Sr4LaTi5O15 (space group C2/m, monoclinic) / r2SCAN+U / worst-axis resistivity scaling figure of merit ρ_0 × λ 52.6 ×10⁻¹⁶ Ω m² / current spin polarisation P 89 %